Calculated properties

Compound, Space group, System, Functional, Remark, Result, measured
Al₂IrV, "Fm3̄m, no. 225", -, DFT (PBEsol), -, V/N 13.8 A^3/atom, -
SrAgBi, R-3m, "(11-20) surface, 7.5 Å film", DFT (r2SCAN), -, work function Φ 3.73 eV, -
Al₄La₂Pd₃Pt, "P4̄m2, no. 115", "Ga-on-Al substitution (site 2 of 3), 1 of 16 replaced", PET-OMat-S (machine-learned potential), -, substitutional energy 0.12 eV, -
CdCl₂SSn, "Cmcm, no. 63", "O-on-Cl substitution, 1 of 12 replaced", r2SCAN0, doubtful, calculated width of the largest electronic gap close to E_F 2.287 eV, undoped CdCl2SSn (orthorhombic): band gap 2.87 eV
Sr3Al2O6, I4/mmm, "S substituting for O (next to 2 Al), 1 in 24", hybrid DFT (HSE06), -, substitutional energy 4.51 eV, -
NiRu₄(010) surface, "Immm, no. 71", d_slab = 3.7 Å, r2SCAN+rVV10, -, surface formation energy 3.39 J m⁻², -
AlBIn₂Sb₄(010) surface, "Cm, no. 8", d_slab = 4.3 Å, hybrid DFT (HSE06), -, valence band maximum below the vacuum level 5.41 eV, -
AsP₅, "Cm, no. 8", -, PET-MAD-S 1.6+D3(BJ) (machine-learned potential), without LO-TO splitting, top zone-centre optical mode 435 cm^-1, -
MgHg3SeTe3, R3m, -, PET-OMAD-S (machine-learned potential), -, isotropic shear modulus μ (Hill approximation) 10.39 GPa; isotropic Young's modulus in the Voigt–Reuss–Hill (VRH) scheme 28.76 GPa; single-crystal elastic constant C11 59.92 GPa; single-crystal elastic constant C12 34.83 GPa; single-crystal elastic constant C13 29.75 GPa; single-crystal elastic constant C33 63.60 GPa, -
AgCu₇, "Cmmm, no. 65", -, BEEF-vdW, -, average DOS within approximately ±0.4 eV of the Fermi level 0.283 states/eV per atom, -
Co₃FeSc₂(101̄0) surface, "P6₃/mmc, no. 194", d_slab = 8.4 Å, hybrid DFT (HSE06), -, average DOS within approximately ±0.2 eV of the Fermi level 0.317 states/eV per atom; spin polarization around the Fermi energy 21.18 %; highest spin magnetic moment among all atomic sites 2.983 μB, -
HfS₆VZr, "P312, no. 149", "freestanding sheet, 2L", r2SCAN+D3(BJ), -, net spin moment 0.11 Bohr magnetons per atom, -
Cd₄HgTe₆Zn, "R3, no. 146", "neutral interstitial Te, 24-site supercell", hybrid DFT (HSE06), -, calculated width of the largest electronic gap close to E_F 0.873 eV; calculated E_LUMO − E_HOMO 0.873 eV, -
Mg2Y6C, C2/m, -, DFT (PBEsol), -, average DOS within approximately ±0.2 eV of the Fermi level 1.041 states/eV per atom, -
Al₂MgO₄ spinel, -, -, DFT (PBEsol), -, enthalpy of formation -3.10 eV/atom, "formation enthalpy -3.4059 eV/atom (spinel, 298 K)"
Mo₃S₄TaTe₄, "Pm, no. 6", -, vdW-DF2, -, average DOS within approximately ±0.4 eV of the Fermi level 0.316 states/eV per atom, -
Sb6SSe3Te5, Cm, "sheet, 2 layers", DFT (LDA), doubtful, EA 4.78 eV, -
Ge₃Si₂Sn₃, "Pm, no. 6", "Al-on-Sn substitution (next to 3 Ge and 1 Sn), 1 of 12 replaced", SG4, -, average DOS within approximately ±0.4 eV of the Fermi level 0.145 states/eV per atom, -
AlIn₂(010) surface, "Fddd, no. 70", d_slab = 9.7 Å, DFT (r2SCAN), doubtful, average DOS within approximately ±0.2 eV of the Fermi level 0.378 states/eV per atom, -
Sb₄Se₃Te₃, -, freestanding sheet, DFT (r2SCAN), doubtful, EA 4.55 eV, -
HKS(112̄0) surface, "R3m, no. 160", d_slab = 9.8 Å, hybrid DFT (HSE06), -, calculated lowest direct band-gap energy E_dir 4.077 eV, -
AlGaInP₃, "P2₁, no. 4", "neutral P vacancy (next to 1 Al, 2 Ga and 1 In), 24-atom host supercell, chemical potentials taken from the elemental phases", MACE-MPA-0+D3(BJ) (machine-learned potential), -, formation enthalpy 2.70 eV, -
PrC₃O₆H₃, "R3m, no. 160", "neutral O vacancy (2-fold site), 26-site supercell", DFT (PBEsol), -, average outward breathing displacement of the defect's nearest neighbours -0.523 Å; maximum change in position of a host atom 0.873 Å, -
Ir₂NiO₆(100) surface, "P4₂/mnm, no. 136", d_slab = 4.4 Å, DFT (PBEsol), doubtful, surface formation energy 1.74 J m⁻², -
Rb₂S₄Zn₃, "Ibam, no. 72", "Se-on-S substitution, 1 of 16 replaced", DFT (PBEsol), -, substitutional energy 0.27 eV, -
Ti4Ni5Ag3Al4, P-43m, -, DFT (r2SCAN), -, average DOS within approximately ±0.4 eV of the Fermi level 0.579 states/eV per atom, -
VMo2CrN4, P3m1, "Ti substituting for V, 1 in 4", DFT (PBEsol), -, a-axis length 2.783 Å; c lattice constant 10.82 Å; avg. dopant–NN distance (6 neighbors) 2.089 Å; ΔV/V (per-atom volumes) 0.903 %, -
BCuHg₂Se₄, "C2, no. 5", -, DFT (r2SCAN), -, a-axis length 8.175 Å; unit-cell edge length b 10.77 Å; c lattice constant 5.781 Å; density 7.302 g/cc; average nearest-neighbor distance 2.277 Å; average Se nearest-neighbor distance 2.082 Å, -
AgBiCr₂O₈, "I4̄, no. 82", "vanadium-on-Cr substitution (site 1 of 2), 1 of 8 replaced", DD-r2SCANH, "doubtful: the run may have ended in a false, metastable or unconverged electronic or spin state", calculated width of the largest electronic gap close to E_F 2.105 eV; calculated E_LUMO − E_HOMO 0.000 eV; highest spin magnetic moment among all atomic sites 0.222 μB, -
karrooite (MgTi2O5), Cmcm, "W substituting for Mg, 1 in 6", HISS, "doubtful: differences from other cells or methods may come from unequal k-meshes, smearings or other settings", highest spin magnetic moment among all atomic sites 1.040 μB, -
CuAu5Sn4, I4, "(110) surface, 17.8 Å film", hybrid DFT (HSE06), -, work function Φ 4.34 eV, -
rhombohedral Bi₂Te₃, "R3̄m, no. 166", "freestanding sheet, 2L", DFT (LDA), -, valence band maximum below the vacuum level 5.35 eV, Bi2Te3 (R-3m): ionisation energy 5.3 eV (photoemission threshold)